Within optB88-vdW//r²SCAN+rVV10, the reaction MoCl5 → MoCl4* + Cl* at a full inhibitor layer of phenol (bound by phenol → C6H5O* + ½ H2; 5.6 per nm²) on clean (100) surface of TiN (slab cell with a surface area of 1.78 nm²) (remark: not checked against measurements; the top may be a constrained point on the way into the layer) is found to have a ΔE‡ relative to the separated reactants of 3.96 eV and a ΔE‡ shift of the TS level by the inhibitor (inhibited − uninhibited, best site on each) of 9.03 eV.
Within transition-state theory on r²SCAN+rVV10, tricarbonyl(trimethylenemethane)ruthenium adsorbed on a full inhibitor layer of butanethiol (bound by BuSH → C4H9S* + H*; 0.7 per nm²) on dehydrated surface of amorphous SiO2 bearing strained, exposed Si centers and 1.4 free OH groups per square nanometer (A = 1.45 nm², P = 10 Pa) (remark: not checked against measurements; one patch of a glass that a learned potential made; the slab has a lower form; with estimated vibrations) is found to have a lg θ_eq for molecular adsorption at 250 °C, with no reactions considered of -7.2.
The reaction [C6H5N]H* + Mo(NMe2)4 → [C6H5N]Mo(NMe2)3* + HNMe2 (Mo(NMe2)4 = tetrakis(dimethylamido)molybdenum) at a full inhibitor layer of aniline (bound by aniline → C6H6N* + ½ H2; 2.7 per nm²) on clean W(110) (slab cell with a surface area of 1.48 nm²) was studied in optB88-vdW//r²SCAN+rVV10 (remark: not checked against measurements), where its ΔE‡ relative to the separated reactants equals 0.45 eV, its reaction barrier from the adsorbed state equals 1.44 eV, its reaction energy from the separated reactants to the adsorbed products equals -1.08 eV and its overall reaction energy, separated reactants to separated products equals -0.55 eV.
Within optB88-vdW//r²SCAN+rVV10, the reaction [C6H17N2Si]* + Ru(acac)2(CO)2 → [C6H17N2Si]Ru(acac)2(CO)* + CO (Ru(acac)2(CO)2 = bis(acetylacetonato)dicarbonylruthenium) at a full inhibitor layer of bis(dimethylamino)dimethylsilane (bound by SiMe2(NMe2)2 → SiC6H17N2* + ½ H2; 1.9 per nm²) on clean Ru(0001) (slab cell with a surface area of 1.57 nm²) (remark: not checked against measurements) is found to have a reaction energy from the separated reactants to the adsorbed products of 0.14 eV and an overall reaction energy, separated reactants to separated products of 0.47 eV.
Within transition-state theory on rev-vdW-DF2//r²SCAN+rVV10, the reaction HfCp2Me2 → HfC11H13* + CH3* (HfCp2Me2 = bis(cyclopentadienyl)dimethylhafnium) at a full inhibitor layer of acetylacetone (enol) (bound by Hacac → C5H7O2* + ½ H2; 2.7 per nm²), less one molecule per cell, on clean Cu(111) (A = 1.48 nm², P = 10 Pa) (remark: not checked against measurements; a lower path may exist; from a constrained structure, not a true saddle; the inhibitors move aside, over an unknown barrier; the product can fall back, so it assumes a further step that takes 1 s; with estimated vibrations) is found to have a log10(net TOF / s⁻¹) at 150 °C, without competing reactions of -11.7, a log10(net TOF / s⁻¹) at 250 °C, without competing reactions of -12.2 and a log10(net TOF / s⁻¹) at 350 °C, without competing reactions of -12.5.
Within transition-state theory on r²SCAN+rVV10, the reaction C6H11O* + H* → C6H12O at a full inhibitor layer of 3-hexyne (bound by hexyne + H* → C6H11*; 2.7 per nm²) on amorphous WO3 with 4.1 OH/nm² (model of the native oxide on W) (slab cell with a surface area of 1.46 nm²) (remark: this method missed its lab check on layers' densities and losses; one patch of a glass that a learned potential made) is found to have a forward activation energy from the Arrhenius equation at 250 °C of 1.74 eV, a logarithmic forward prefactor log10(ν_f/s⁻¹) at 250 °C of 12.6, a log10 of the forward rate coefficient in s⁻¹ at 250 °C of -4.2, a log10(k_−1/s⁻¹) for the reverse step at 250 °C of 1.2, a −k_B d ln k_des/d(1/T) of the gaseous product at 250 °C of 1.47 eV and a base-10 logarithm of the Arrhenius A factor for release of the gaseous product from the surface, in s⁻¹, at 250 °C of 19.3.
The reaction CoCp(CO)2 → Co(C5H5)(CO)* + CO* (CoCp(CO)2 = dicarbonyl(cyclopentadienyl)cobalt) on clean Mo(110) (A = 1.12 nm², P = 10 Pa) was studied in transition-state theory on optB88-vdW//r²SCAN+rVV10 (remark: r2SCAN+rVV10 missed its lab check on sticking probabilities; a structure isn't fully relaxed; the adsorbed molecule has a nearly broken bond; the product can fall back, so it assumes a further step that takes 1 s), where its log10(net TOF / s⁻¹) at 150 °C, without competing reactions equals 2.5, its log10(net TOF / s⁻¹) at 250 °C, without competing reactions equals 2.2, its log10(net TOF / s⁻¹) at 350 °C, without competing reactions equals 2.0 and its log10(net TOF / s⁻¹) at 450 °C, without competing reactions equals 1.8.
The reaction MoCl5 → MoCl4* + Cl* at a full inhibitor layer of butanal (bound by butanal + H* → C4H9O*; 3.0 per nm²), less one molecule per cell, on hydroxylated m-ZrO2(-111) slab carrying 4.5 bridging OH per nm² (A = 1.33 nm², P = 10 Pa) was studied in transition-state theory on HSE06-D3(BJ)//r²SCAN+rVV10 (remark: not checked against measurements; an unconfirmed saddle; in the adsorbed product the ligand only bridges to the surface; other bonds change too; the true top may be higher; with estimated vibrations), where its log10(net TOF / s⁻¹) at 250 °C, without competing reactions equals 4.1, its log10(net TOF / s⁻¹) at 400 °C, without competing reactions equals 4.1 and its log10(net TOF / s⁻¹) at 550 °C, without competing reactions equals 4.0.